bare Si(111), with adatoms and rest atoms (2×2), removal of one surface atom as Si(g), 1.53 nm² surface cell by r²SCAN+rVV10 (remark: not checked against measurements; an upper bound) -> removal energy (at the easiest site found, with any ligands taken from the surface) 5.23 eV